Computed values

Calculations on ZrPd2P2 (No. 164) with SevenNet-0 (machine-learned potential) yield a Hill shear modulus of 28.54 GPa, an isotropic Young's modulus in the Voigt–Reuss–Hill (VRH) scheme of 80.50 GPa, an elastic stiffness c11 of 190.5 GPa, an elastic stiffness c12 of 137.1 GPa, an elastic stiffness c13 of 131.6 GPa and an elastic stiffness c33 of 169.6 GPa.

With MACE-MPA-0 (machine-learned potential), we obtain for Y3AlO (No. 221) a Hill shear modulus of 53.30 GPa, an isotropic Young's modulus in the Voigt–Reuss–Hill (VRH) scheme of 128.8 GPa, an elastic stiffness c11 of 140.6 GPa, an elastic stiffness c12 of 40.20 GPa, an elastic stiffness c44 of 55.46 GPa and a Poisson's ratio (Voigt–Reuss–Hill average) of 0.208.

Calculations on Ta3Ir5 (No. 38) with MACE-MPA-0 (machine-learned potential) yield a Hill shear modulus of 121.3 GPa, an isotropic Young's modulus in the Voigt–Reuss–Hill (VRH) scheme of 323.8 GPa, a Poisson's ratio (Voigt–Reuss–Hill average) of 0.334, a longitudinal wave speed cL in a polycrystal of 4.918 km s⁻¹, a transverse acoustic velocity vT in polycrystalline form of 2.454 km s⁻¹ and an elastic Debye temperature θD of 328.8 K.

Calculations on WAu5 (No. 155) with DFT-PBEsol yield a Hill shear modulus of 37.82 GPa, an isotropic Young's modulus in the Voigt–Reuss–Hill (VRH) scheme of 106.8 GPa, an elastic stiffness c11 of 311.2 GPa, an elastic stiffness c12 of 178.3 GPa, an elastic stiffness c13 of 152.5 GPa and an elastic stiffness c33 of 251.7 GPa.

Calculations on W2Al (No. 140) with PET-OMat-S (machine-learned potential) yield a Hill shear modulus of 91.61 GPa, an isotropic Young's modulus in the Voigt–Reuss–Hill (VRH) scheme of 241.2 GPa, an elastic stiffness c11 of 311.3 GPa, an elastic stiffness c12 of 211.2 GPa, an elastic stiffness c13 of 139.5 GPa and an elastic stiffness c33 of 367.3 GPa.

With PET-OMAD-S (machine-learned potential), we obtain for NbMoRuC (P-6m2) a Hill shear modulus of 105.5 GPa, an isotropic Young's modulus in the Voigt–Reuss–Hill (VRH) scheme of 279.2 GPa, an elastic stiffness c11 of 424.6 GPa, an elastic stiffness c12 of 155.6 GPa, an elastic stiffness c13 of 184.1 GPa and an elastic stiffness c33 of 476.9 GPa.

Calculations on Al4AuCu (I422) with PET-MAD-S 1.6 (machine-learned potential) yield a Hill shear modulus of 34.52 GPa, an isotropic Young's modulus in the Voigt–Reuss–Hill (VRH) scheme of 94.28 GPa, an elastic stiffness c11 of 181.4 GPa, an elastic stiffness c12 of 95.48 GPa, an elastic stiffness c13 of 81.52 GPa and an elastic stiffness c33 of 175.0 GPa.

With PET-OMat-S (machine-learned potential), we obtain for BaEu4Cd (No. 123) a Hill shear modulus of 9.79 GPa, an isotropic Young's modulus in the Voigt–Reuss–Hill (VRH) scheme of 23.45 GPa, an elastic stiffness c11 of 28.56 GPa, an elastic stiffness c12 of 3.36 GPa, an elastic stiffness c13 of 8.36 GPa and an elastic stiffness c33 of 19.45 GPa.

Calculations on ordered Sn0.25Ge0.375Si0.375 (No. 8) with PET-OMat-S (machine-learned potential) yield a Hill shear modulus of 38.77 GPa, an isotropic Young's modulus in the Voigt–Reuss–Hill (VRH) scheme of 95.14 GPa, a maximum zone-centre vibrational frequency of the computational cell of 376.4 cm^-1, an energy of mixing ΔE_mix (reference states: Ge5Si3 and Sn5Si3, both in space group Cm) of 12.42 meV/atom, a Poisson's ratio (Voigt–Reuss–Hill average) of 0.227 and a theoretical Vickers hardness (Hv, empirical model) of 5.854 GPa.

Calculations on LaNiCuSi (P63mc) with PET-OMat-S (machine-learned potential) yield a Hill shear modulus of 35.49 GPa, an isotropic Young's modulus in the Voigt–Reuss–Hill (VRH) scheme of 94.62 GPa, an elastic stiffness c11 of 174.2 GPa, an elastic stiffness c12 of 75.01 GPa, an elastic stiffness c13 of 58.53 GPa and an elastic stiffness c33 of 130.7 GPa.

With MACE-MPA-0 (machine-learned potential), we obtain for Mn4HgSTe4 (No. 160) (remark: not the ground state) a Hill shear modulus of 12.71 GPa, an isotropic Young's modulus in the Voigt–Reuss–Hill (VRH) scheme of 34.28 GPa, an elastic stiffness c11 of 56.14 GPa, an elastic stiffness c12 of 28.60 GPa, an elastic stiffness c13 of 25.34 GPa and an elastic stiffness c33 of 69.14 GPa.

With DFT-PBEsol, we obtain for ordered BaTe1.5S0.5 (No. 1) a Hill shear modulus of 9.33 GPa, an isotropic Young's modulus in the Voigt–Reuss–Hill (VRH) scheme of 25.35 GPa, a maximum zone-centre vibrational frequency of the computational cell of 259.2 cm^-1, a Poisson's ratio (Voigt–Reuss–Hill average) of 0.359, a longitudinal wave speed cL in a polycrystal of 2.853 km s⁻¹ and a transverse acoustic velocity vT in polycrystalline form of 1.337 km s⁻¹.

Calculations on NaLiS (No. 216) with DFT-PBEsol yield a Hill shear modulus of 13.48 GPa, an isotropic Young's modulus in the Voigt–Reuss–Hill (VRH) scheme of 35.77 GPa, an elastic stiffness c11 of 66.05 GPa, an elastic stiffness c12 of 18.75 GPa and an elastic stiffness c44 of 9.08 GPa.

Calculations on Y3AlSb4 (No. 160) with SevenNet-0 (machine-learned potential) yield a Hill shear modulus of 6.11 GPa, an isotropic Young's modulus in the Voigt–Reuss–Hill (VRH) scheme of 17.40 GPa, an elastic stiffness c11 of 44.81 GPa, an elastic stiffness c12 of 28.92 GPa, an elastic stiffness c13 of 34.62 GPa and an elastic stiffness c33 of 65.71 GPa.

With PET-OMAD-S (machine-learned potential), we obtain for Ti3Ta3C4N2 (No. 99) a Hill shear modulus of 161.5 GPa, an isotropic Young's modulus in the Voigt–Reuss–Hill (VRH) scheme of 406.6 GPa, an elastic stiffness c11 of 484.3 GPa, an elastic stiffness c12 of 240.0 GPa, an elastic stiffness c13 of 117.6 GPa and an elastic stiffness c33 of 613.6 GPa.

With PET-OMat-S (machine-learned potential), we obtain for CsMg2Cl5 (No. 5) a Hill shear modulus of 2.67 GPa, an isotropic Young's modulus in the Voigt–Reuss–Hill (VRH) scheme of 6.88 GPa, a maximum zone-centre vibrational frequency of the computational cell of 409.9 cm^-1, a Poisson's ratio (Voigt–Reuss–Hill average) of 0.291, a longitudinal wave speed cL in a polycrystal of 2.060 km s⁻¹ and a transverse acoustic velocity vT in polycrystalline form of 1.119 km s⁻¹.

With PET-OMAD-S (machine-learned potential), we obtain for Ba2Ga2O5 (No. 12) a Hill shear modulus of 47.30 GPa, an isotropic Young's modulus in the Voigt–Reuss–Hill (VRH) scheme of 121.9 GPa, a Poisson's ratio (Voigt–Reuss–Hill average) of 0.289, a longitudinal wave speed cL in a polycrystal of 5.107 km s⁻¹, a transverse acoustic velocity vT in polycrystalline form of 2.783 km s⁻¹ and an elastic Debye temperature θD of 375.3 K.

With PET-MAD-S 1.6 (machine-learned potential), we obtain for W3TaN4 (No. 6) a Hill shear modulus of 87.87 GPa, an isotropic Young's modulus in the Voigt–Reuss–Hill (VRH) scheme of 238.9 GPa, a Poisson's ratio (Voigt–Reuss–Hill average) of 0.359, a longitudinal wave speed cL in a polycrystal of 5.444 km s⁻¹, a transverse acoustic velocity vT in polycrystalline form of 2.550 km s⁻¹ and an elastic Debye temperature θD of 372.1 K.

With DFT-PBEsol, we obtain for KBSiS4 (No. 82) a Hill shear modulus of 10.55 GPa, an isotropic Young's modulus in the Voigt–Reuss–Hill (VRH) scheme of 29.23 GPa, an elastic stiffness c11 of 81.55 GPa, an elastic stiffness c12 of 29.39 GPa and an elastic stiffness c13 of 29.84 GPa.

With PET-MAD-S 1.6 (machine-learned potential), we obtain for Rb4I3BrF4 (No. 38) a Hill shear modulus of 7.49 GPa, an isotropic Young's modulus in the Voigt–Reuss–Hill (VRH) scheme of 20.08 GPa, a maximum zone-centre vibrational frequency of the computational cell of 283.8 cm^-1, an energy of mixing ΔE_mix (reference states: RbBrF and RbIF, both in space group I4/mmm) of -6.649 meV/atom, a Poisson's ratio (Voigt–Reuss–Hill average) of 0.340 and a longitudinal wave speed cL in a polycrystal of 2.735 km s⁻¹.

Calculations on SrMg5 (P6/mmm) with MACE-MPA-0 (machine-learned potential) yield a Hill shear modulus of 5.89 GPa, an isotropic Young's modulus in the Voigt–Reuss–Hill (VRH) scheme of 16.46 GPa, an elastic stiffness c11 of 54.65 GPa, an elastic stiffness c12 of 19.38 GPa, an elastic stiffness c13 of 17.54 GPa and an elastic stiffness c33 of 31.11 GPa.

Calculations on YPt3Ga4 (No. 123) with PET-OMat-S (machine-learned potential) yield a Hill shear modulus of 18.45 GPa, an isotropic Young's modulus in the Voigt–Reuss–Hill (VRH) scheme of 52.49 GPa, an elastic stiffness c11 of 121.5 GPa, an elastic stiffness c12 of 102.9 GPa, an elastic stiffness c13 of 108.0 GPa and an elastic stiffness c33 of 152.0 GPa.

With rigid-ion Morse (force field), we obtain for dicalcium silicate (No. 55) a Hill shear modulus of 78.50 GPa, an isotropic Young's modulus in the Voigt–Reuss–Hill (VRH) scheme of 200.6 GPa, a Poisson's ratio (Voigt–Reuss–Hill average) of 0.278, a longitudinal wave speed cL in a polycrystal of 8.499 km s⁻¹, a transverse acoustic velocity vT in polycrystalline form of 4.714 km s⁻¹ and an elastic Debye temperature θD of 691.3 K. As measured, Ca2SiO4 (phase not stated) has a Young's modulus of 140 GPa.

Calculations on PbAs2Te4 (No. 166) with optB88-vdW yield a Hill shear modulus of 22.91 GPa, an isotropic Young's modulus in the Voigt–Reuss–Hill (VRH) scheme of 56.81 GPa, an elastic stiffness c11 of 78.37 GPa, an elastic stiffness c12 of 19.11 GPa and an elastic stiffness c13 of 25.49 GPa.

With DFT-PBEsol, we obtain for Al3NP2 (Imm2) a Hill shear modulus of 57.45 GPa, an isotropic Young's modulus in the Voigt–Reuss–Hill (VRH) scheme of 146.7 GPa, a Poisson's ratio (Voigt–Reuss–Hill average) of 0.277, a theoretical Vickers hardness (Hv, empirical model) of 8.676 GPa and a longitudinal wave speed cL in a polycrystal of 8.396 km s⁻¹.

Calculations on La2IrAg (No. 160) with DFT-PBEsol yield a Hill shear modulus of 19.69 GPa, an isotropic Young's modulus in the Voigt–Reuss–Hill (VRH) scheme of 52.92 GPa, an elastic stiffness c11 of 80.86 GPa, an elastic stiffness c12 of 46.88 GPa, an elastic stiffness c13 of 45.30 GPa and an elastic stiffness c33 of 73.32 GPa.

Calculations on MgTlO6Br (No. 149) with MACE-MPA-0 (machine-learned potential) yield a Hill shear modulus of 41.20 GPa, an isotropic Young's modulus in the Voigt–Reuss–Hill (VRH) scheme of 109.8 GPa, an elastic stiffness c11 of 186.3 GPa, an elastic stiffness c12 of 89.92 GPa, an elastic stiffness c13 of 72.16 GPa and an elastic stiffness c33 of 149.8 GPa.

Calculations on CdSnSeO6 (No. 149) with DFT-PBEsol yield a Hill shear modulus of 48.74 GPa, an isotropic Young's modulus in the Voigt–Reuss–Hill (VRH) scheme of 129.4 GPa, an elastic stiffness c11 of 267.6 GPa, an elastic stiffness c12 of 138.8 GPa and an elastic stiffness c13 of 67.35 GPa.

Calculations on RbSr2TlI6 (No. 146) with PET-OMAD-S+D3(BJ) (machine-learned potential) yield a Hill shear modulus of 3.57 GPa, an isotropic Young's modulus in the Voigt–Reuss–Hill (VRH) scheme of 10.02 GPa, an elastic stiffness c11 of 25.08 GPa, an elastic stiffness c12 of 20.79 GPa, an elastic stiffness c13 of 13.28 GPa and an elastic stiffness c33 of 17.41 GPa.

With DFT-PBEsol, we obtain for magnesium selenate (No. 82) a Hill shear modulus of 6.67 GPa, an isotropic Young's modulus in the Voigt–Reuss–Hill (VRH) scheme of 16.96 GPa, an elastic stiffness c11 of 27.03 GPa, an elastic stiffness c12 of -0.03 GPa and an elastic stiffness c13 of 10.13 GPa.

With DFT-PBEsol, we obtain for TiSn3S6Se2 (No. 12) a Hill shear modulus of 23.77 GPa, an isotropic Young's modulus in the Voigt–Reuss–Hill (VRH) scheme of 59.30 GPa, a Poisson's ratio (Voigt–Reuss–Hill average) of 0.247, a longitudinal wave speed cL in a polycrystal of 3.950 km s⁻¹ and a transverse acoustic velocity vT in polycrystalline form of 2.289 km s⁻¹.

With MACE-MPA-0 (machine-learned potential), we obtain for CaSb2SnO6 (No. 146) a Hill shear modulus of 18.95 GPa, an isotropic Young's modulus in the Voigt–Reuss–Hill (VRH) scheme of 49.43 GPa, an elastic stiffness c11 of 103.8 GPa, an elastic stiffness c12 of 54.43 GPa, an elastic stiffness c13 of 11.40 GPa and an elastic stiffness c33 of 54.63 GPa.